Calculated properties

HSE06 hybrid DFT gives interstitial H near the interface of nitrided SiO2 on 4H-SiC(11-20) (2.1 Å into the amorphous SiO2 from interface 1, bonded to 1 N at charge +1, bonded to 1 Si at charge -1) (remark: one site in one model) a total spin magnetic moment (q = -1) of 0.00 Bohr magnetons, a nearest-neighbor distance of the H atom, to Si, charge state -1 of 1.496 Å and a Q(H) from IAO analysis, charge state -1 of -0.24 e. HSE06 hybrid DFT gives Al on Zn's site with added H near the interface of amorphous Al2O3 on ZnO(11-20) (2.3 Å into the ZnO from interface 1) (remark: one site in one model) a total spin magnetic moment (q = +2) of 0.00 Bohr magnetons.